Computed values

Within r²SCAN ΔSCF on r²SCAN+rVV10 geometries, a Si atom (in Cl3Si; bonded to 3 Cl, and to O of the surface) of reacted SiCl4 (split into Cl3Si (on La and O) and Cl (on La)) on bare hexagonal La$_{2}$O$_{3}$(0001) surface (at a coverage of 0.83/nm²) (remark: not checked against measurements; other products may be lower) is found to have an initial-state contribution to the silicon 2p3/2 chemical shift from silicon with 4 bonded chlorine neighbours in SiCl$_{4}$ vapour of -1.03 eV.
A Si atom (bonded to 3 C and Cl) of intact adsorbed SiMe3Cl on bare 4H-SiC(11-20) (coverage 0.93 per nm²) was studied in r²SCAN ΔSCF on r²SCAN+rVV10 geometries (remark: its lab check passed, but had no case like this; at best metastable, as a reacted form is lower), where its initial-state contribution to the Si 2p3/2 core-level shift relative to the substrate peak equals 0.70 eV.